ordered ZnS0.25Se0.25Te0.5 [Cm], +3% uniaxial strain along [010], other dimensions held / HSE06 / calculated min. direct gap 1.245 eV / strain energy Es 6.452 meV per atom / uniaxial tensile stress (negative in compression) 2.657 GPa
CuO2 [Immm] / r²SCAN / calculated density 5.327 g/cm3 / mean nearest-neighbour distance 1.688 angstrom / lattice parameter a 3.819 angstrom / b-axis lattice constant 5.514 angstrom / length of lattice vector c 5.657 angstrom / avg. NN distance at the Cu site (8 neighbors) 2.210 angstrom